| compound | symmetry | case | method | softest optical mode frequency at q = 0 (negative if unstable) [1/cm] |
|---|---|---|---|---|
| ScHgZnAl | F-43m, cubic | using the ScAgZnAl cell parameters | r2SCAN | 122.8 |
| VCrIr3Mn3 | P-6m2, hexagonal | uniaxial [11-20] strain of +2% | PBEsol | 105.2 |